DFT results

| Crystal | Symmetry | Functional | Energy relative to the composition-weighted average of Tl3NSe3 and Tl3NS3 in their R3m forms [meV/atom] |
|---|---|---|---|
| monoclinic Tl3NSeS2 | Cm | DFT (PBE) | -4.253 |